First-principles data

compound; symmetry; functional; result
orthorhombic NiGe2P3; Imm2, no. 44; DFT-r2SCAN; calculated band gap 0.00 eV
tetragonal Ag2AuIn; I-4m2, no. 119; DFT-r2SCAN; "reflectance (450 nm) 65 %; reflectance (550 nm) 70 %; reflectance (633 nm) 73 %; reflectance (650 nm) 74 %"